DFT results

## V3AlC2 (P63/mmc), (10-10) surface, ending in 0.5 Al (out of VAl) over V (out of VC), C (out of VC), VAl0.5 (out of VAl) and VC
r²SCAN results
perpendicular relaxation of the outermost aluminum atoms away from the slab's central plane: -0.18 Å

## SrAs2O6(10-10) slab (P63/mcm, no. 193), 2 O termination above As
r²SCAN results
perpendicular relaxation of the outermost oxygen atoms away from the slab's central plane: 0.34 Å

## NdRh2P2(101) slab (P4/nmm, no. 129), half a layer of Nd termination above RhP
r²SCAN results
perpendicular relaxation of the outermost neodymium atoms away from the slab's central plane: -0.23 Å

## La2AuSn2(20-1) slab (C2/m, no. 12), La termination above LaSn
r²SCAN results
perpendicular relaxation of the outermost lanthanum atoms away from the slab's central plane: -0.29 Å

## CsGaTe2 (C2/c), (110) surface, ending in GaTe2 over CsTe
r2SCAN+rVV10 results
perpendicular relaxation of the outermost tellurium atoms away from the slab's central plane: 0.00 Å
perpendicular relaxation of the outermost gallium atoms away from the slab's central plane: -0.60 Å

## Zr2PdSb3(001) slab (P-4m2, no. 115), Sb termination above Zr
r²SCAN results
perpendicular relaxation of the outermost antimony atoms away from the slab's central plane: -0.10 Å

## CuPt-ordered Ga0.5Al0.5As(11-20) slab, GaAlAs2 termination above GaAlAs2
r²SCAN results
perpendicular relaxation of the outermost gallium atoms away from the slab's central plane: -0.46 Å
perpendicular relaxation of the outermost arsenic atoms away from the slab's central plane: 0.22 Å
perpendicular relaxation of the outermost aluminum atoms away from the slab's central plane: -0.46 Å

## C18H6Ca3O12 (R-3), (10-14) surface, ending in O (out of CaO) over HCO (out of H2C4O), half a plane of C4O2, HC3 (out of H2C4O), Ca (out of CaO) and 2 C
r2SCAN+rVV10 results
perpendicular relaxation of the outermost oxygen atoms away from the slab's central plane: -0.53 Å

## Y2Al3Si2(001) slab (C2/m, no. 12), Si termination above Y
r²SCAN results
perpendicular relaxation of the outermost silicon atoms away from the slab's central plane: 0.08 Å

## vacancy-ordered double perovskite Rb2PdCl6(111) slab, RbCl3 termination above Pd
r2SCAN+rVV10 results
perpendicular relaxation of the outermost chlorine atoms away from the slab's central plane: 0.01 Å
perpendicular relaxation of the outermost rubidium atoms away from the slab's central plane: -0.13 Å

## La2MgGeO6(10-14) slab (R-3, no. 148), O termination above O and La2MgGeO2
r²SCAN results
perpendicular relaxation of the outermost oxygen atoms away from the slab's central plane: -0.24 Å

## BiCuOSe(100) slab (P4/nmm, no. 129), BiCuOSe termination above BiCuOSe
r²SCAN results
perpendicular relaxation of the outermost bismuth atoms away from the slab's central plane: -0.18 Å
perpendicular relaxation of the outermost copper atoms away from the slab's central plane: -0.49 Å
perpendicular relaxation of the outermost oxygen atoms away from the slab's central plane: -0.02 Å
perpendicular relaxation of the outermost selenium atoms away from the slab's central plane: 0.11 Å